First-principles data

| Formula | Case | Method | Remark | Result |
|---|---|---|---|---|
| monoclinic HfO₂(-111) hydroxylated to 2.3 bridged and 2.3 terminal OH groups/nm² | Al atom (bonded to C and 2 Cl, and to 2 O of the surface) of intact adsorbed AlMeCl2, coverage 0.76 × 10¹⁴ cm⁻² | r2SCAN+rVV10 | a bond of the surface opens | Al–C bond length 1.96 angstrom; length of the shortest aluminum–chlorine bond 2.34 angstrom; d_max(Al–Cl) 2.36 angstrom; shortest Al–O_surf bond distance 1.83 angstrom; distance from Al to the farthest surface O atom bonded to it 1.92 angstrom; vertical distance above the highest heavy atom of the adsorbate-free surface 0.8 angstrom |
| uncovered (111) face of copper | Al atom (in C2H6Al; bonded to 2 C, and to 3 Cu of the surface) of the adsorbed product of the step AlHMe2 → AlMe2* + H*, coverage 1.14 × 10¹⁴ cm⁻² | r2SCAN+rVV10 | the product may have lower forms | Al–C bond length 1.97 angstrom; shortest Al–Cu_surf bond distance 2.50 angstrom; distance from Al to the farthest surface Cu atom bonded to it 2.64 angstrom; vertical distance above the highest heavy atom of the adsorbate-free surface 2.2 angstrom |